| compound | space group | system | functional | remark | pair binding energy (positive when binding is favorable) [eV] |
|---|---|---|---|---|---|
| Cu | #225 | pair of H atoms occupying interstitial sites, 108-atom host supercell, solutes separated by 4.38 Å, no host atom adjacent to both, 6 copper atoms around each hydrogen | RPBE on rescaled r2SCAN geometries | not checked against measurements | 0.006 |